Computed values

## amorphous In-Ga oxide (In:Ga = 1:5), O atom (neighbours Ga at 1.81 Å (which has 4 O), Ga at 2.03 Å (6 O), Ga at 2.05 Å (5 O), Ga at 2.19 Å (5 O); 2.34 Å from the defect) at an O vacancy (charge +2; the missing O was bonded to 3 Ga; nearest metals Ga at 2.1 Å, Ga at 2.5 Å, Ga at 2.8 Å, Ga at 3.1 Å and Ga at 3.2 Å)
LAK ΔSCF on r²SCAN geometries results
remark: not checked against measurements; a learned potential made the glass; without the cell's charged background, about 0.2 eV higher per unit of positive charge
O 1s core-level binding energy shift relative to the O average in the defect-free film: 0.36 eV

## zinc-blende GaAs (F-43m), Pt on Ga's site, charge -2, spin 1/2, about Cs symmetry, nucleus: As with 1 Pt at 2.42 Å and 3 Ga at 2.43 to 2.44 Å, 2.42 Å from the atom with the most spin
PBEsol on HSE06 geometries results
remark: rough, as it's sensitive to the k-mesh
⁷⁵As NQCC: -5.60 MHz

## pristine monoclinic HfO2(-111), O atom (bonded to C, and to Hf of the surface; O-C 1.19 Å, O-surface Hf 2.32 Å) of intact adsorbed CoCp(CO)2, adsorption density 0.76 nm⁻²
PBEsol ΔSCF on r²SCAN+rVV10 geometries results
remark: not checked against measurements
core-level O 1s binding-energy shift (relative to O bonded to C in gaseous CoCp(CO)2): -0.88 eV

## Si(110), with one H on each top Si atom, etch step (*Si)(*SiH)2SiH + H(g) → Si-H-Si, with the radical bridging the two atoms whose bond has parted (H• breaking the Si-Si chain bond), 1.25 nm² cell
rev-vdW-DF2//r²SCAN+rVV10 results
remark: not checked against measurements
E_rxn (product minus isolated reactants): -0.58 eV

## vacant O site near the junction of SiO2 with the (001) surface of Si, distance to interface 2 = 3.1 Å, in a-SiO2, Si coordination number 2
TASK results
remark: one site in one model; one charge is only metastable; its rebonding leaves an atom further out short of a bond; the defect moves or rebonds away from this site; not converged with the cell's size; the same calculation in HSE06 missed its lab check
(+2/0) charge transition level above the Si VBM: -1.09 eV

## AlInP2 (P-4m2, no. 115), vanadium replacing indium
r²SCAN with HSE06 band edges results
remark: such peaks were too low in GaN; this method missed its lab check on levels
photoluminescence peak energy for radiative recombination of a valence-band hole with the defect in charge state -1: 1.65 eV

## tungsten (Pm-3n, no. 223), dissolved Ag
PBEsol on r²SCAN geometries results
remark: the same calculation in r2SCAN missed its lab check on differences between solutes
equilibrium activation energy for diffusion by the vacancy mechanism, relative to its most stable site: 6.48 eV

## H interstitial near the Al2SiO5/GaN(0001) interface, 2.4 Å into the GaN from interface 2, the N face, (000-1), of GaN against Al2SiO5, bonded to 1 Ga + 1 N at charge +1, bonded to 2 Ga at charge -1
TASK results
remark: one site in one model; the same calculation in HSE06 missed its lab check
U_eff (q = 0): -2.89 eV

## reaction Al(CH3)2Cl* → Al(CH3)Cl* + CH3* on Al-terminated γ-TiAl(110) precovered with 6.6 I per nm², A = 1.37 nm²
RPBE//rev-vdW-DF2 results
remark: the saddle has no imaginary mode on a rigid slab; the surface itself rearranges; the layer rearranges into a higher form than its reference, and a lower one may exist; may include a further rebuilding of the surface; it binds differently on the clean surface
difference in gas-referenced transition-state energy between the covered and clean surfaces (covered − clean): 3.53 eV

## near-interface Si vacancy, HfO2/SiO2 on (001) Si0.5Ge0.5 strained to the Si lattice, 7.4 Å into the Si0.5Ge0.5 from interface 1, the upper (001) face of Si0.5Ge0.5 against SiO2, at a site bonded to 4 Si, Fermi level at the VBM of Si0.5Ge0.5, against Si
r²SCAN results
remark: one site in one model; the defect moves or rebonds away from this site; its rebonding leaves an atom further out short of a bond; not checked against measurements
defect formation energy E_f for q = -2: 2.78 eV

## bare GaN(10-10), ordered monolayer of the phosphonic acid C8H19O3P (R-PO(OH)2 → RPO3H* + H*, R = octyl, H* on a surface anion), 2.43 molecules per nm², 2 per cell
rev-vdW-DF2 results
remark: this kind of calculation missed its lab check; such tilts were far too large; protons moved, so the layer isn't quite the equation's product
average tail tilt angle from the surface normal: 66 deg

## non-crystalline SiO2 with Si-CH3 groups at 4.1 per nm², one impact of a neutral 25 eV Ar atom, perpendicular incidence, path 1.54 Å from one O lying 3.2 Å below the top and 1.40 Å from a second O lying 5.8 Å below the top, slab temperature 0 K, depths referenced to the highest host atom, positive downward
r²SCAN molecular dynamics results
remark: the total energy wasn't well conserved; one trajectory, not a mean; a learned potential made the glass
kinetic energy (KE) of the bombarding particle after 36.7 fs: 23.68 eV
kinetic energy (KE) of the bombarding particle after 42.9 fs: 20.81 eV
kinetic energy (KE) of the bombarding particle after 72.2 fs: 3.25 eV
kinetic energy (KE) of the bombarding particle after 106.7 fs: 1.03 eV
kinetic energy (KE) of the bombarding particle after 243.2 fs: 1.96 eV
kinetic energy (KE) of the bombarding particle after 340.7 fs: 1.94 eV

## OH-terminated amorphous InGaZnO4 (6.9 OH/nm²), reaction O-H* + SiMe3(NMe2) → O-SiMe3* + HNMe2 (first ligand exchange), surface supercell of 1.16 nm²
RPBE//r²SCAN+rVV10 results
remark: r2SCAN+rVV10 missed its lab check on barriers; one patch of a glass that a learned potential made
activation barrier, largest rise from a minimum to a saddle: 0.69 eV
transition-state energy relative to the separated reactants: 1.08 eV
backward barrier, largest climb from a minimum to a saddle: 1.36 eV

## SiH2I on the Ni-terminated (100) surface of δ-Ni2Si (axes b < a < c) bearing 2.9 CH2CHCH2 species per nm², A = 1.05 nm²
RPBE//rev-vdW-DF2 results
remark: the same calculation in rev-vdW-DF2 missed its lab check on clean surfaces; a pose with a barely broken bond is lower; an adsorbed state may be short-lived
E_ads − E_ads(clean surface), positive if weaker: 1.51 eV

## single-layer SnS-type Sn2SeTe with upper Sn/Se and lower Sn/Te atoms, zigzag-polarized form, at the polar phase's lattice
r²SCAN+rVV10 results
remark: not checked against measurements
E_tot w.r.t. the polar form: 71.33 meV per 4-atom cell

## H diffusion along the coherent interface of Rh(111) with Ru(0001), matched at 1:1 surface cells, rotated by 0°, Ru strained by -0.6% and -0.6%
RPBE results
remark: the same calculation in r2SCAN missed its lab check; an idealized interface
segregation energy, E_seg, with respect to the most stable bulk site in Rh (negative for attraction): -0.04 eV